LDA gives In2Mn2N3Cl3 (space group P-6m2) a density of states N(E) averaged over approximately E_F ± 0.2 eV of 0.181 states/eV per atom, a spin polarization P close to the Fermi level of 70.18 % and a largest single-site spin moment (m_max) of 3.899 μB.

PBE gives NiCo2Si3 (space group P4/mmm) a density of states N(E) averaged over approximately E_F ± 0.2 eV of 0.653 states/eV per atom.